Calculated properties

P6$_3$/mmc Zr(0001)/Pm-3m ZrRh$_3$(111) junction
functional: r2SCAN+rVV10
interfacial work of separation: 5.10 J m-2
d$_{min}$ (film–substrate): 2.63 Å
ΔΦ (Zr relative to ZrRh$_3$): -0.12 eV

Ir(001) deposited on baddeleyite-type ZrO$_2$(111)
functional: r2SCAN+rVV10
interfacial separation: 1.76 Å